DFT results

Q: What does r²SCAN with semicore states give for an O atom (bonded to 3 In and 1 Zn at 2.00 to 2.20 Å) in amorphous indium gallium zinc oxide with an atomic ratio of In:Ga:Zn = 3:1:1 (pristine, quenched model 3) (remark: such values missed their lab check; a learned potential made the glass)?
A: The ¹⁷O C_Q is 2.21 MHz.

Q: What does rev-vdW-DF2//r²SCAN+rVV10 give for POCl3 on hydroxylated α-cristobalite SiO2(101) with 4.9 Q3 silanols per nm² (associative (non-dissociative) adsorption at 0.61 nm⁻²) (remark: the same calculation in r2SCAN+rVV10 missed its lab check)?
A: The adsorption energy (negative if bound) is -0.57 eV.

Q: What does r²SCAN+rVV10 give for the reaction N-H* + SiMe3(NMe2) → N-SiMe3* + HNMe2 (first ligand exchange) on Si(100)-2×1 covered by NH2 and H (one each per dimer), same-side NH2 arrangement along the dimer row (lateral cell area of 1.18 nm²) (remark: not checked against measurements)?
A: The E_ads before reaction (negative = bound) is -0.51 eV, the reaction energy from separated reactants to separated products is -0.35 eV, the energy of reaction from isolated reactants to adsorbed products, before any product desorbs is -0.75 eV and the desorption energy E_des (gaseous product) is 0.40 eV.

Q: What does ωB97M-V/C-PCM//B3LYP-D4 give for the reaction producing In(OH)2(NH2)(H2O) plus InCl(OH)2(H2O) from In(OH)2(NHIn(OH)2(H2O))(H2O) and HCl in aqueous medium (un-ionized molecules at 1 M in pure water, without explicit solvation) (remark: checked against only a few measurements)?
A: The Δ_rG(25 °C) is -88.5 kJ mol⁻¹.

Task: estimate the HSE06-D3(BJ)//r²SCAN+rVV10 result for the reaction N-H* + Ru(chd)(CO)3 → N-Ru(CO)3(chd·H)* (Ru(chd)(CO)3 = tricarbonyl(1,3-cyclohexadiene)ruthenium) on amorphous Si3N4 with 4.3×10¹⁴ cm⁻² NH2 and 4.3×10¹⁴ cm⁻² NH (slab cell with a surface area of 1.16 nm²) (remark: not checked against measurements; its edge-sharing tetrahedra may be unusually reactive; one patch of a glass that a learned potential made; the slab has a lower form).
Answer: reaction energy from the separated reactants to the adsorbed products 0.45 eV

Q: What does transition-state theory on ωB97M-V//PBE0-D3(BJ) give for the gas-phase reaction Zr(NMe2)4 → ZrH(NMe2)3 + MeN=CH2 (remark: not checked against measurements; the saddle lies below the separated products)?
A: The log10 of the high-pressure-limit unimolecular rate constant k∞ in s⁻¹ at 200 °C is -5.7, the log10 of the high-pressure-limit unimolecular rate constant k∞ in s⁻¹ at 300 °C is -2.4 and the log10 of the high-pressure-limit unimolecular rate constant k∞ in s⁻¹ at 400 °C is -0.1.

Q: What does transition-state theory on rev-vdW-DF2//r²SCAN+rVV10 give for the reaction pyrrole → NC4H4* + H* (by N-H scission) on bare Mo(110) (1.12 nm² cell, gas at 10 Pa) (remark: this method missed its lab check on sticking probabilities; with estimated vibrations)?
A: The log10 of the net turnover frequency in s⁻¹ at 150 °C, neglecting competing reactions is 4.3, the log10 of the net turnover frequency in s⁻¹ at 250 °C, neglecting competing reactions is 4.4, the log10 of the net turnover frequency in s⁻¹ at 350 °C, neglecting competing reactions is 4.4 and the log10 of the net turnover frequency in s⁻¹ at 450 °C, neglecting competing reactions is 4.4.

Q: What does r²SCAN+rVV10 give for a vacancy of O at the 180° domain wall on (010) in polar orthorhombic (Pca21) HfO2 (with the tetragonal pattern reversed and the polar layers in register, which is locally Pbca, charge +2, defect at (0.25, 0.75, 0.25) of the non-polar parent's cell, 3-fold O site, one defect per 53 Å² of wall, wall moving with oxygen staying in its cation tetrahedron) (remark: not checked against measurements)?
A: The domain-wall motion barrier without the defect, for the same wall area is 2.124 eV.

Task: estimate the DFT-r2SCAN result for an O atom (bonded to 2 In and 1 Ga at 1.82 to 2.18 Å) in amorphous indium gallium zinc oxide with an atomic ratio of In:Ga:Zn = 2:2:1 (pristine, quenched model 1) (remark: such values missed their lab check; a learned potential made the glass).
Answer: ¹⁷O C_Q 6.09 MHz and electric-field-gradient (EFG) asymmetry η 0.21

Task: estimate the RPA@PBEsol//r²SCAN+rVV10 result for BCl3 on freestanding 1L-MoS2 (associative (non-dissociative) adsorption at 0.72 nm⁻²) (remark: not checked against measurements).
Answer: adsorption energy (negative if bound) -0.31 eV

Q: What does r²SCAN+rVV10//rev-vdW-DF2 give for conversion of the ring species cyclo[CCCH2CH2CCHCH2CH2]* to cyclo[CCCH2CH2CHCCH2CH]* with release of H* onto Ir(211) (remark: not checked against measurements)?
A: The energy of reaction with all species adsorbed separately is -0.33 eV.

Task: estimate the LDA on r²SCAN+rVV10 geometries result for a vacuum-separated HfO2 (001) slab containing 6 cation layers and constructed from the monoclinic structure (space group P21/c) (2×1 cell, bare, doped with 2 Y for Hf and 1 O vacancy per 53 Å² cell, dopants in the outermost cation layer) (remark: not checked against measurements).
Answer: energy to dissolve bixbyite Y2O3 in the host and precipitate monoclinic HfO2 -0.485 eV per Y and change in E_vac(dopant side) − E_vac(far side) due to doping -0.69 eV

Task: estimate the r²SCAN + Boltzmann transport with a constant mean free path result for OsGe2 (C2/m) (r2SCAN structure, axes b < c < a) (remark: this method missed its lab check; its Fermi surface is small, so slight doping could change this greatly; it has a gap, or nearly one, in some functional, so may be no metal; a component's sign depends on the scattering that is assumed; the bands' parts of the mean Hall coefficient nearly cancel, so unequal scattering could change even its sign; so anisotropic that a polycrystal's value can lie far from the mean).
Answer: direction-averaged ordinary low-field Hall coefficient R_H at 295 K (negative for electrons) -3.93 ×10⁻¹⁰ m³/C

Q: What does DFT-r2SCAN give for an In atom (bonded to 6 O; 3.28 Å from the defect) at an O vacancy holding two H (charge +2; as one H on metal and a hydroxyl; the missing O was bonded to 1 In, 1 Ga and 2 Zn; nearest metals Ga at 1.8 Å, Zn at 2.1 Å, In at 2.3 Å, Zn at 2.5 Å and Zn at 3.3 Å) in InGaZnO4 (amorphous, quench rate = 270 K/ps) (remark: such values missed their lab check, which had only other elements; a learned potential made the glass)?
A: The ¹¹⁵In nuclear quadrupole coupling constant (C_Q) is -149 MHz and the electric-field-gradient (EFG) asymmetry η is 0.37.

Task: estimate the DFT-r2SCAN result for an O dangling bond (backed by one Si) with F in place of the O near the interface of SiO2 on Si(001) (distance from interface 1 into the amorphous SiO2: 4.0 Å) (remark: one site in one model; shallow levels aren't counted).
Answer: stable charge q for E_V ≤ E_F ≤ E_C of Si 0.00 e

Task: estimate the r²SCAN+rVV10 result for the reaction ZrCl* + 3 F* → Zr vacancy + ZrF3Cl(g) at a top Zr atom (originally bonded to 6 F) on β-ZrF4 (-111) facet (A = 1.80 nm² per surface cell) (remark: not checked against measurements).
Answer: energy cost of releasing the etch product from the surface into the gas phase 2.67 eV

Q: What does transition-state theory on r²SCAN+rVV10 give for the reaction [C6H15O3Si]* + Ru(dmbd)(CO)3 → [C6H15O3Si]Ru(dmbd)(CO)2* + CO (Ru(dmbd)(CO)3 = tricarbonyl(2,3-dimethylbutadiene)ruthenium) at a full inhibitor layer of trimethoxy(propyl)silane (bound by Si(nPr)(OMe)3 → SiC6H15O3* + ½ H2; 1.9 per nm²) on bare Ru(0001) (1.57 nm² cell, gas at 10 Pa) (remark: not checked against measurements; with estimated vibrations)?
A: The lg(A/s⁻¹) for the forward reaction of the adsorbed reactant, T = 250 °C is 11.7 and the log10 of the rate constant from the adsorbed state in s⁻¹ at 250 °C is -5.0.

Q: What does binary-encounter-Bethe (BEB) theory on Hartree-Fock orbitals with an ωB97M-V threshold give for gaseous InF3 (name: indium trifluoride) (remark: not checked against measurements)?
A: The maximum total ionisation cross section by electron impact is 6.44 Å² and the electron energy at the ionization cross section maximum is 124 eV.

Q: What does ωB97X-D3(BJ) give for gaseous ZrF4(CO)⁻ (doublet, anion of: carbonyltetrafluorozirconium)?
A: The shortest Zr–F bond length (central atom to ligand) is 1.966 Å, the longest center-to-ligand Zr–F distance is 1.979 Å, the Zr–C distance is 2.263 Å, the θ_min(C–Zr–F) is 81 degrees, the largest C–Zr–F bond angle is 135 degrees and the smallest F–Zr–F bond angle is 93 degrees.

Q: What does ωB97M(2) with measured sublimation enthalpies and rev-vdW-DF2's formation energy of the solid give for the reaction Pt(CH3)2(cod)(g) + SiH4(g) → PtSi(s) + 2 CH2CHCCH(g) + 4 H2(g) + 2 CH3(g) (cod: 1,5-cyclooctadiene) (remark: the same calculation in ωB97M-V missed its lab check)?
A: The ΔH_r at 298 K is 6.60 eV.

Task: estimate the DFT-PBEsol result for TiO2 (anatase, 8 f.u.) with 4 of the Ti sites occupied by Y and 2 of the O sites vacant (lowest in energy of the arrangements tried, relaxed to σ_ij = 0, C2/c space group, indexed on the ideal anatase cell with a ≤ b) (remark: the same calculation in PBEsol on the r2SCAN+rVV10 structure missed its lab check; the anatase cell is probably only metastable; the anatase cell is partly reconstructed).
Answer: ion-clamped dielectric constant in the a direction 4.19, ε^∞_bb 4.22 and ε^∞_cc 4.29

Q: What does transition-state theory on RPBE with r²SCAN+rVV10's prefactor give for a single Cu adatom at a step running parallel to the close-packed rows of Cu(100) (remark: the same calculation in r2SCAN+rVV10 missed its lab check on barriers)?
A: The Γ_hop per path on the terrace at 25 °C is 12000 s⁻¹, the Γ_hop per path on the terrace at 100 °C is 590000 s⁻¹, the Γ_hop per path on the terrace at 250 °C is 5.2e+07 s⁻¹ and the Γ_hop per path on the terrace at 400 °C is 6.3e+08 s⁻¹.

Q: What does DFT-r2SCAN give for an O atom (bonded to 2 In and 1 Ga at 1.90 to 2.14 Å) in amorphous indium gallium zinc oxide with an atomic ratio of In:Ga:Zn = 2:1:1 (pristine, quenched model 3) (remark: such values missed their lab check; a learned potential made the glass)?
A: The ¹⁷O C_Q is 4.13 MHz and the electric-field-gradient (EFG) asymmetry η is 0.81.

Q: What does DFT-r2SCAN give for O-site N in amorphous In-Zn mixed oxide ([In]:[Zn] = 1:2) (charge +1, as N bonded to an O, with O bonded to Zn at 2.14 Å, Zn at 2.18 Å, and N bonded to Zn at 1.93 Å, In at 2.11 Å, In at 2.22 Å) (remark: a learned potential made the glass)?
A: The d(O–N) is 1.494 Å, the highest harmonic frequency from a partial Hessian of the defect atoms only is 767 1/cm, the Bader effective charge of that O is -0.84 e and the Bader effective charge of that N is -0.85 e.

Q: What does LAK on r²SCAN geometries give for an O atom (bonded to 3 In; 3.39 Å from the defect) at an O vacancy holding one H (charge -1; as H on metal; the missing O was bonded to 1 In, 1 Ga and 2 Zn; nearest metals Zn at 1.9 Å, Zn at 1.9 Å, In at 2.5 Å, Ga at 2.9 Å and In at 3.4 Å) in amorphous In-Ga-Zn oxide (In:Ga:Zn = 1:1:2) (remark: such values missed their lab check; a learned potential made the glass; it may ionize in a larger cell; metals trap two of the electrons, and in HSE06 such forms are almost never as stable as charge +1; includes a lasting rearrangement of the glass)?
A: The ¹⁷O C_Q is 3.51 MHz.

Q: What does r²SCAN+rVV10 give for Gd-doped tetragonal (P42/nmc) Hf0.5Zr0.5O2 with Gd on 12.5% of cation sites and compensating vacancies on 3.12% of O sites (ε_xx = ε_yy = -2% referred to the polar phase's (111) plane, this phase's own lowest-energy orientation, one SQS realization, Hf14Zr14Gd4O62) (remark: the tetragonal cell is distorted, and is tetragonal only on average; nearer to cubic than to tetragonal)?
A: The O effective coordination number is 3.5 and the mean O bond length is 2.162 Å.

Q: What does ωB97M-V/SMD//B3LYP-D4 give for the splitting of Ge(OH)3-OGe(OH)3 (model cluster for GeO2) at its Ge–O bond by aqueous HF with two etchant molecules taking part (associative reaction path, 1 M etchant as a preformed complex, 3 added explicit waters) (remark: this method missed its lab check)?
A: The electronic energy of the post-reaction complex with respect to the separated reactants is -90.1 kJ mol⁻¹.

Task: estimate the DFT (LDA) result for monoclinic (P21/c) Hf0.5Zr0.5O2 with Ba on 6.25% of the cation sites and compensating vacancies on 3.12% of the O sites (clamped to the polar phase's (111) plane at +2% biaxial strain, in its own lowest orientation, one quasi-random Hf15Zr15Ba2O62 cell) (remark: not checked against measurements).
Answer: mean static relative permittivity at constant strain 19.7, out-of-plane static permittivity at fixed strain, long axis about 55° and twofold axis about 55° from the film normal, with the normal inside the obtuse monoclinic angle 20.5, average ion-clamped dielectric constant ε_∞ 5.24, ε_min^S (static, smallest principal value) 16.8, median principal value of the static relative permittivity tensor, constant strain 20.9 and maximum principal value of the clamped static dielectric tensor (constant strain) 21.4

Q: What does ωB97X-D3(BJ) give for gaseous CH2FCH2 (name: 2-fluoroethyl radical)?
A: The lowest CH2 Hirshfeld group charge is 0.02 e, the highest q_Hirshfeld among the CH2 groups is 0.11 e, the Hirshfeld charge on F is -0.13 e, the lowest integrated Hirshfeld spin density on a single CH2 group is 0.14, the highest Hirshfeld spin density on any one CH2 group is 0.85 and the Hirshfeld N_α − N_β for the F atom is 0.01.

Task: estimate the r²SCAN+rVV10 result for Hf-doped SrTiO3 perovskite (1 Hf replacing Ti per 4 f.u.) (P1 phase, (111) film, biaxial strain of 0%) (remark: not checked against measurements; for one orientation of the dopants).
Answer: mean strontium–ligand distance 2.737 Å, minimum Sr bond distance d_min 2.548 Å, effective coordination number (ECoN) of Sr 10.7, max. Sr displacement from ideal site 0.11 Å, mean hafnium–ligand distance 2.055 Å and minimum Hf bond distance d_min 2.044 Å

Task: estimate the optB88-vdW//r²SCAN+rVV10 result for aniline adsorbed on clean amorphous Al2O3 (slab cell with a surface area of 1.11 nm²) (remark: not checked against measurements; one patch of a glass that a learned potential made).
Answer: molecular E_ads, negative for exothermic adsorption -1.82 eV

Task: estimate the DFT-PBEsol result for gallium arsenide (F-43m) ((110) biaxial tension, equal in-plane strains, zero out-of-plane normal stress).
Answer: mean in-plane true stress σ_∥ (biaxial ε = 12%) 11.1 GPa, mean in-plane true stress σ_∥ (biaxial ε = 14%) 11.7 GPa, mean in-plane true stress σ_∥ (biaxial ε = 16%) 12.0 GPa, mean in-plane true stress σ_∥ (biaxial ε = 18%) 12.0 GPa and mean in-plane true stress σ_∥ (biaxial ε = 20%) 11.8 GPa